DFT results

compound & system & functional & remark & solute-induced change in the work of separation per solute atom in the Rice-Wang model, lowest-energy site on either fracture surface (negative = embrittling) [eV] \\
\hline
Fe at the Σ19 (116)[1$\bar{1}$0] symmetric tilt grain boundary in bcc Mo & one solute atom per 0.61 nm² & RPBE & only its sign in r2SCAN was checked against measurements & 0.21 \\